| Formula | Symmetry | Theory | Result |
|---|---|---|---|
| Mn2VGe | Fm-3m | r2SCAN+SOC | orbital magnetic moment of manganese with spins along the a axis 0.008 Bohr magnetons; orbital magnetic moment of vanadium with spins along the a axis -0.018 Bohr magnetons |
| CaRh4Sn6 | I-42m | DFT-r2SCAN | interband ε2 at 3 eV 18; interband ε2 at 5 eV 9.7 |
| CuTe2 | Pa-3 | DFT-r2SCAN | ε1 at 633 nm 2.7; Im(ε) at 633 nm 19 |
| Li3CoO3 | P-1 | r2SCAN+U | electron effective mass 13.00 m_0 |